Calculated properties

| compound | case | method | remark | result |
|---|---|---|---|---|
| bare tungsten(110) | reaction Hf(NO3)4 → HfN4O12* (with its ring open) at a full inhibitor layer of butanethiol (bound by BuSH → C4H9* + S* + ½ H2; 2.7 per nm²), less one molecule per cell,, lateral cell area 1.48 nm², under 10 Pa of gas | transition-state theory on optB88-vdW//r2SCAN+rVV10 | not checked against measurements; a higher saddle may lie on the way; an upper limit; with estimated vibrations | log10 of the fraction of impinging molecules that react at 250 °C 0.0 |
| bare molybdenum(110) | reaction Mo(C6H6)2 → C12H11Mo* + H* (by C-H scission) at a full inhibitor layer of bis(dimethylamino)dimethylsilane (bound by SiMe2(NMe2)2 → SiC6H17N2* + ½ H2; 2.0 per nm²), lateral cell area 1.54 nm², under 10 Pa of gas | transition-state theory on optB88-vdW//r2SCAN+rVV10 | not checked against measurements; a structure isn't fully relaxed; an unconfirmed saddle; the inhibitors move aside, over an unknown barrier; with estimated vibrations | log10 of the fraction of impinging molecules that react at 250 °C -14.7 |
| addition reaction VOCl<sub>3</sub> + CH<sub>3</sub>OH → V(CH<sub>3</sub>O)(OH)Cl<sub>3</sub> in the gas phase | - | transition-state theory with Eckart tunneling on ωB97M-V//ωB97X-D3(BJ) | not checked against measurements; may be far slower at low pressure | common logarithm of the limiting high-pressure reaction probability per collision at 100 °C -22.4; common logarithm of the limiting high-pressure reaction probability per collision at 200 °C -18.9; common logarithm of the limiting high-pressure reaction probability per collision at 300 °C -16.5; common logarithm of the limiting high-pressure reaction probability per collision at 400 °C -14.8 |
| gas-phase abstraction Co(tmeda)Cl2 + CH3 → Co(CH3N(CH3)CH2CHN(CH3)CH3)Cl2 + CH4 | tmeda: tetramethylethylenediamine | transition-state theory with Eckart tunneling on ωB97M-V//ωB97X-D3(BJ) | not checked against measurements; spin-contaminated | common logarithm of the limiting high-pressure reaction probability per collision at 100 °C -9.2; common logarithm of the limiting high-pressure reaction probability per collision at 200 °C -8.4; common logarithm of the limiting high-pressure reaction probability per collision at 300 °C -7.7; common logarithm of the limiting high-pressure reaction probability per collision at 400 °C -7.2 |
| bare Si(100), with buckled dimers (p(2×2)) | reaction SnCl4 → SnCl3* + Cl*, 1.18 nm² cell, gas at 10 Pa | transition-state theory on HSE06-D3(BJ)//r2SCAN+rVV10 | r2SCAN+rVV10 missed its lab check on sticking probabilities; a lower, reacted state exists; an upper limit; no saddle was found | log10 of the fraction of impinging molecules that react at 250 °C 0.0 |
| pristine TiN(100) | reaction Ru(chd)(CO)3 → Ru(chd)(CO)2* + CO* (Ru(chd)(CO)3 = tricarbonyl(1,3-cyclohexadiene)ruthenium) at a full inhibitor layer of acetylacetone (enol) (bound by Hacac → C5H7O2* + ½ H2; 3.4 per nm²), lateral cell area 1.78 nm², under 10 Pa of gas | transition-state theory on rev-vdW-DF2//r2SCAN+rVV10 | not checked against measurements; from a constrained structure, not a true saddle; with estimated vibrations | log10 of the fraction of impinging molecules that react at 250 °C -36.7 |
| a-Ta<sub>2</sub>O<sub>5</sub> with a surface OH coverage of 4.7 per nm² | reaction O-H* + HfCl4 → O-HfCl3* + HCl at a full inhibitor layer of bis(dimethylamino)dimethylsilane (bound by SiMe2(NMe2)2 + H* → SiC4H12N* + C2H7N; 3.1 per nm²), less one molecule per cell,, lateral cell area 1.27 nm², under 10 Pa of gas | transition-state theory on rev-vdW-DF2//r2SCAN+rVV10 | not checked against measurements; one patch of a glass that a learned potential made; other bonds change too; the slab has a lower form; with estimated vibrations | log10 of the fraction of impinging molecules that react at 250 °C -3.6 |
| gas-phase ligand exchange Ir(acac)(CO)2 + Al(CH3)2Cl → IrCl(CO)2 + Al(acac)(CH3)2 | acac: acetylacetonate | transition-state theory with Eckart tunneling on ωB97M-V//ωB97X-D3(BJ) | not checked against measurements; overstated, as the saddle lies below the reactants | common logarithm of the limiting high-pressure reaction probability per collision at 100 °C -0.1; common logarithm of the limiting high-pressure reaction probability per collision at 200 °C -1.0; common logarithm of the limiting high-pressure reaction probability per collision at 300 °C -1.9; common logarithm of the limiting high-pressure reaction probability per collision at 400 °C -2.5 |
| the gas-phase ligand exchange WH2Cp2 + AlCl3 → WHCp2Cl + AlHCl2 | - | transition-state theory with Eckart tunneling on ωB97M-V//ωB97X-D3(BJ) | not checked against measurements; the pair may be trapped as a complex | common logarithm of the limiting high-pressure reaction probability per collision at 100 °C -11.1; common logarithm of the limiting high-pressure reaction probability per collision at 200 °C -10.0; common logarithm of the limiting high-pressure reaction probability per collision at 300 °C -9.3; common logarithm of the limiting high-pressure reaction probability per collision at 400 °C -8.8 |
| vapor-phase conversion of SnCl<sub>4</sub> and BH<sub>3</sub> into SnHCl<sub>3</sub> and BH<sub>2</sub>Cl by exchange of ligands | - | transition-state theory with Eckart tunneling on ωB97M-V//ωB97X-D3(BJ) | not checked against measurements; overstated, as the saddle lies below the reactants | common logarithm of the limiting high-pressure reaction probability per collision at 100 °C -4.7; common logarithm of the limiting high-pressure reaction probability per collision at 200 °C -4.5; common logarithm of the limiting high-pressure reaction probability per collision at 300 °C -4.3; common logarithm of the limiting high-pressure reaction probability per collision at 400 °C -4.2 |
| gas-phase reaction Si(CH3)3(N(CH3)2) + Si(OH)(CH3)(OSiH3)2 → Si(CH3)(OSiH3)2(OSi(CH3)3) + HN(CH3)2 | second reactant: a molecular model of a silanol beside a methyl; surface modeled: a low-k organosilicate | transition-state theory with Eckart tunneling on ωB97M-V//ωB97X-D3(BJ) | not checked against measurements; part of the path wasn't followed, so the barrier may be higher | common logarithm of the limiting high-pressure reaction probability per collision at 100 °C -12.1; common logarithm of the limiting high-pressure reaction probability per collision at 200 °C -11.3; common logarithm of the limiting high-pressure reaction probability per collision at 300 °C -10.8; common logarithm of the limiting high-pressure reaction probability per collision at 400 °C -10.5 |
| gas-phase reaction Si(CH3)3(OCH3) + Si(NH2)4 → Si(CH3)3(NH2) + Si(NH2)3(OCH3) | second reactant: a molecular model of an amino group; surface modeled: silicon nitride | transition-state theory with Eckart tunneling on ωB97M-V//ωB97X-D3(BJ) | not checked against measurements; part of the path wasn't followed, so the barrier may be higher | common logarithm of the limiting high-pressure reaction probability per collision at 100 °C -19.0; common logarithm of the limiting high-pressure reaction probability per collision at 200 °C -16.6; common logarithm of the limiting high-pressure reaction probability per collision at 300 °C -14.9; common logarithm of the limiting high-pressure reaction probability per collision at 400 °C -13.8 |
| gas-phase oxygen transfer Ru(C2H5)Cp(CO) + N2O → RuO(C2H5)Cp(CO) + N2 | - | transition-state theory with Eckart tunneling on ωB97M-V//ωB97X-D3(BJ) | this method missed its lab check on rates; needs a change of spin, so may be far slower | log10 of the per-collision reaction probability for the singlet pathway at 100 °C in the high-pressure limit -21.9; log10 of the per-collision reaction probability for the singlet pathway at 200 °C in the high-pressure limit -18.1; log10 of the per-collision reaction probability for the singlet pathway at 300 °C in the high-pressure limit -15.6; log10 of the per-collision reaction probability for the singlet pathway at 400 °C in the high-pressure limit -13.9 |
| gas-phase reaction Hf(N(CH3)2)3Cp + SiH3NHSiH3 → Hf(N(SiH3)2)(N(CH3)2)3 + CpH | second reactant: a molecular model of an imide bridge; surface modeled: silicon nitride | transition-state theory with Eckart tunneling on ωB97M-V//ωB97X-D3(BJ) | not checked against measurements | common logarithm of the limiting high-pressure reaction probability per collision at 100 °C -21.8; common logarithm of the limiting high-pressure reaction probability per collision at 200 °C -18.8; common logarithm of the limiting high-pressure reaction probability per collision at 300 °C -16.8; common logarithm of the limiting high-pressure reaction probability per collision at 400 °C -15.3 |
| addition reaction MoOF<sub>4</sub> + H<sub>2</sub> → MoH(OH)F<sub>4</sub> in the gas phase | - | transition-state theory with Eckart tunneling on ωB97M-V//ωB97X-D3(BJ) | not checked against measurements; may be far slower at low pressure | common logarithm of the limiting high-pressure reaction probability per collision at 100 °C -34.2; common logarithm of the limiting high-pressure reaction probability per collision at 200 °C -27.8; common logarithm of the limiting high-pressure reaction probability per collision at 300 °C -23.5; common logarithm of the limiting high-pressure reaction probability per collision at 400 °C -20.5 |
| gas-phase ligand exchange Rh(cod)Cp + Al(CH3)3 → Rh(CH3)(cod) + Al(CH3)2Cp | cod: 1,5-cyclooctadiene | transition-state theory with Eckart tunneling on ωB97M-V//ωB97X-D3(BJ) | not checked against measurements | common logarithm of the limiting high-pressure reaction probability per collision at 100 °C -20.6; common logarithm of the limiting high-pressure reaction probability per collision at 200 °C -16.0; common logarithm of the limiting high-pressure reaction probability per collision at 300 °C -13.4; common logarithm of the limiting high-pressure reaction probability per collision at 400 °C -12.2 |